| Formula | Symmetry | Theory | K0 [GPa] |
|---|---|---|---|
| PbTa2O6 (lead metatantalate) | P-31m | DFT (LDA) | 114 |
| Sn3STe2 | P-3m1 | DFT-PBEsol | 51 |